Crystal	Symmetry	Theory	Lowest optical phonon at the zone centre (negative if imaginary) [cm⁻¹]
Au2NiIn	Pmmm, No. 47	PET-OMat-S (machine-learned potential)	51.40
ScCu2AlO4	P-3m1, No. 164	GGA-PBE	61.98